## Pd5Cu2Al (Pbam, no. 55)
r²SCAN results
colour parameter L*: 81
CIELAB red-green coordinate a*: 1
b* coordinate in CIELAB colour space: 4
C* (CIELAB color): 4

## SnSe (Fmm2, no. 42)
r2SCAN+rVV10 results
colour parameter L*: 77
CIELAB red-green coordinate a*: 2
b* coordinate in CIELAB colour space: -5
C* (CIELAB color): 5